Calculated properties

At the GW (G0W0 from r2SCAN) level, O5PTa (Pna2_1) (start: r²SCAN) shows a calculated band gap of 5.48 eV.
At the DD-r2SCANH with spin-orbit coupling level, O11P2SiSn2Tl4 (P2_1) shows a calculated band gap of 3.97 eV.